Calculations on Pb2ZrHfO6 in P4mm (+0.5% biaxial strain in the (001) plane) with PBE yield a hole mass (harmonic mean over directions) of 0.648 m_e, an energy relative to the unstrained cell of 0.422 meV/atom and a mean in-plane stress, positive in tension of 1.122 GPa.
With PBEsol, we obtain for tetragonal Au8O3S in No. 111 (+0.8% (001) biaxial strain) a hole mass (harmonic mean over directions) of 0.255 m_e, an energy relative to the unstrained cell of 0.109 meV/atom and a mean in-plane stress, positive in tension of 0.114 GPa.
Calculations on Ge2InSbTe5 in Cm (+1.5% biaxial strain in the (100) plane) with PBE (remark: doubtful: the gap is so narrow that the bands may be inverted) yield a hole mass (harmonic mean over directions) of 0.591 m_e.
Calculations on monoclinic Ti2GeO6 in No. 5 with PBE+U (remark: doubtful) yield a hole mass (harmonic mean over directions) of 2.886 m_e.